DFT results

At the r2SCAN+rVV10 on r2SCAN geometries level, (101̄0) cleavage through a layer of substitutional Cl on N sites in TaN in P6̄m2 (WC prototype, Cl coverage 2.95 nm⁻², i.e. 1 Cl per 4 primitive in-plane cells, charge-neutral supercell, cut through an interplanar gap of 1.70 Å, one face N-terminated and the other Ta-terminated) (remark: not checked against measurements; r2SCAN probably overstates the clean faces' magnetism) shows a change in unrelaxed cleavage energy per Cl atom with respect to the pristine crystal of -5.18 eV, a peak cohesive stress in unrelaxed cleavage, approximated by the stress at r2SCAN's peak-stress opening of 52.3 GPa and an estimated change in peak cohesive stress (σ_max − σ_max,pure)/σ_max,pure at the r2SCAN peak-traction opening of -19.6 %.